First-principles data

DFT (r2SCAN) predicts that a free-standing (110) nanofilm (thickness 1.13 nm) of molybdenum disilicide in I4/mmm (5 layers of atoms, upper face decorated with ordered chlorine adatoms at an areal density of 5.6 nm⁻²) (remark: this method missed its lab check on elements' work functions) has a mean work function φ (upper and lower surfaces) of 5.14 eV.

optB88-vdW//rev-vdW-DF2 gives cyclo[CH₂CH₂CH₂CHCH]* → cyclo[CH₂CH₂CHCHCH]* + H* on the Si/Ti-terminated C54-TiSi₂(131) surface (axes a < b < c) (remark: the same calculation in rev-vdW-DF2 missed its lab check) an activation energy from the adsorbed reactant of 0.58 eV and an ETS relative to the gas-phase reactant of -0.68 eV.